Lu2YSc3O9 in P3m1; PET-MAD-S 1.6 (machine-learned potential); volume 12.0 Å³ per atom